Formula  Symmetry  System  Functional  Remark  Result
Ta3Mo3CN5  P2  -  r2SCAN  -  D_calc 12.04 g/cm^3; average nearest-neighbor distance 2.192 Å; lattice parameter a 4.082 Å; cell length b 5.037 Å; cell length c 6.405 Å; conventional unit cell angle β 107.1 °
KCN6O2  P-1  (0 1 0)-oriented surface, t_film = 12.1 Å  HISS  -  ionization energy 8.07 eV
EuCdPb  P6_3mc  -  HSEsol  -  DOS within ~0.2 eV of E_F 0.089 states/eV per atom; spin polarization P close to the Fermi level 32.58 %; maximum spin magnetic moment on a single atom 6.997 μB
MgZrRhAl  F-43m  -  r2SCAN+D3(BJ)-ATM  -  calculated maximum bandgap in the neighbourhood of the Fermi energy 0.735 eV; calculated energy gap between occupied and unoccupied states 0.735 eV
CaPtAs  P-6m2  -  optB88-vdW  -  DOS within ~0.4 eV of E_F 0.449 states/eV per atom
Mg6AuBi2  P-62m  neutral Mg(Bi), 27-atom supercell, elemental reference states  PET-OMat-S (machine-learned potential)  -  defect formation energy 1.23 eV
UCo5Si3  P4/mmm  -  rev-vdW-DF2  -  DOS within ~0.4 eV of E_F 1.472 states/eV per atom; spin polarization P close to the Fermi level 29.35 %; maximum spin magnetic moment on a single atom 1.524 μB
BaSrSi  F-43m  -  PBEsol  doubtful: the gap is so narrow that the bands may be crossed or inverted  calculated E_g^dir 0.072 eV
CsMgI3  P6_3/mmc  (10-10)-oriented surface, t_film = 21.1 Å  PET-OMAD-S (machine-learned potential)  -  surface energy σ 0.05 J m-2
LaPtPdIn  P6_3mc  -  PET-OMAD-S (machine-learned potential)  -  elastic tensor component C44 26.08 GPa; ν_H 0.373; polycrystalline longitudinal elastic wave velocity v_l 3.509 km/s; polycrystalline transverse sound velocity 1.577 km/s; θ_D from the mean sound velocity 190.1 K
La5In3  I4/mcm  -  BLYP  doubtful: it includes the strain energy of another functional's geometry  E_f -0.38 eV per atom
WCr4  I4/m  -  r2SCAN-L  -  DOS within ~0.4 eV of E_F 0.751 states/eV per atom
LiCu2TaS4  P-42m  -  SevenNet-0 (machine-learned potential)  -  E_f -0.82 eV per atom
Ti6C3SO  C2  -  r2SCAN  -  DOS within ~0.4 eV of E_F 0.430 states/eV per atom; mixing enthalpy with respect to C2/m Ti6C3O2 and C2/m Ti6C3S2 59.91 meV atom⁻¹
A15 Mo3Si  Pm-3n  Pd(Si), on 1 of 8 sublattice sites  HSE06  -  substitution energy 1.55 eV
WMo8Pt3  P2/m  neutral V(Pt) (next to 12 Mo), 24 atoms/cell  PBEsol  -  DOS within ~0.4 eV of E_F 0.899 states/eV per atom
ScRuPtSn  I-4m2  -  PET-OMat-S (machine-learned potential)  -  lowest optical phonon frequency at Γ (imaginary shown as negative) 111.9 cm^-1
CoGaGe  -  (110) surface slab, ca. 10 Å thick, in the ordered crystal's own setting, outermost Co sites occupied by Mn  PBEsol  -  average nearest-neighbor distance 2.414 Å; thickness d from the bottommost to the topmost atom 8.399 Å; distance from a substituent to the closest unsubstituted atom of the slab 2.468 Å
full-Heusler TiRu2Si  -  (1 1 0)-oriented surface, t_film = 14.7 Å  PET-MAD-S 1.6 (machine-learned potential)  -  surface energy σ 2.73 J m-2
TiAg2  P6/mmm  Cd(Ag), on 1 of 18 sublattice sites  r2SCAN  -  lattice parameter a 4.672 Å; cell length c 2.704 Å; average distance from the dopant site to its 11 nearest neighbors 2.904 Å; relative change in mean atomic volume 0.570 %
Cd5HgTe6  C2  -  r2SCAN  -  mean atomic volume 35.3 Å³/atom
Al4NP2As  Pmm2  neutral V(P) (site 1 of 2), 32-atom supercell, elemental reference states  PET-OMat-S (machine-learned potential)  -  defect formation energy 3.27 eV
Ti3MoCo2  P4/mmm  -  r2SCAN  -  mean atomic volume 13.8 Å³/atom
Ca2Pt4ZnSi3  P-4m2  Ag(Pt) (site 2 of 3), on 1 of 16 sublattice sites  PBEsol  -  DOS within ~0.4 eV of E_F 0.492 states/eV per atom
Ta5B2Si  Fmmm  Sn substituting for Si, 1 in 4  MS1  doubtful: it includes the strain energy of another functional's geometry  substitution energy 2.07 eV
CoPtNiSi3  R3m  -  HSE06  -  calculated energy band gap 0.00 eV
Be3HgMgZnTe6  Cm  -  HSE06  -  effective mass of electrons 0.41 m_0
Y9In3O2  P-3m1  -  HSE06  -  DOS within ~0.4 eV of E_F 0.699 states/eV per atom
NiAs-type IrSn  P6_3/mmc  -  WC+SOC  -  DOS within ~0.4 eV of E_F 0.480 states/eV per atom
IrWO5  Amm2  neutral V(O) (next to 1 Ir and 1 W), 28 atoms/cell  PBEsol  -  DOS within ~0.4 eV of E_F 0.314 states/eV per atom
ScIn3GaN5  Imm2  (1 0 0)-oriented surface, t_film = 3.4 Å  PBEsol  doubtful: the cells may differ in a second way, such as a distortion that only some of them made, so their differences needn't come from the stated change  surface energy σ 1.07 J m-2
SnGe5Se3TeS2  Cm  -  PBEsol  -  E_f -0.26 eV per atom